crystal  symmetry  case  functional  remark  result
alpha-Si3N4  P31c  interstitial As, in the growth that favours it most  r²SCAN with HSE06 band edges  further charges may be stable  formation energy with the Fermi level at midgap 5.74 eV
theta-aluminum(III) oxide  C2/m  Be replacing Al, 4i position, fractional coordinates 0.09, 0, 0.3  r²SCAN with HSE06 band edges  further charges may be stable  ZPL of the conduction-band-to-defect transition (initial charge state 0) 4.61 eV; Franck-Condon shift dFC for capture of an electron by a center of charge 0 1.48 eV; avg. phonon energy (e⁻ capture at q = 0) 78 meV; Huang–Rhys factor S (lower bound, electron capture, q = 0) 19.0; classical barrier height Eb for radiationless electron capture at defect charge 0 1.65 eV; PL peak position for radiative electron capture by the 0 charge state 3.13 eV
HfO2  Pca21  Si on Hf's site next to Y on Hf's site  HSE06  -  metastable charge-state transition level (2-/1-) referenced to the VBM 5.26 eV; metastable charge-state transition level (2-/1-) under the CBM 0.82 eV; metastable charge-state transition level (3-/2-) referenced to the VBM 5.19 eV; metastable charge-state transition level (3-/2-) under the CBM 0.89 eV
monoclinic RbTmP4O12  P2_1/c  N replacing O, Wyckoff position 4e at (0.27, 0.05, 0.6)  r²SCAN with HSE06 band edges  further charges may be stable  number of unpaired electrons (q = 0) 1; number of unpaired electrons (q = -1) 0.00